DFT results

- Li5NCl2 (space group R-3m): r2SCANh magnetic moment per atom 0.00 Bohr magnetons per atom
- rhombohedral K4VSb3O12 (space group R-3m): r2SCAN meta-GGA magnetic moment per atom 0.00 Bohr magnetons per atom
- monoclinic SbBrF2 (space group C2): PBE+D3 magnetic moment per atom 0.00 Bohr magnetons per atom
- tetragonal Pd2MnIn (space group I4/mmm): DFT (PBE) magnetic moment per atom 0.00 Bohr magnetons per atom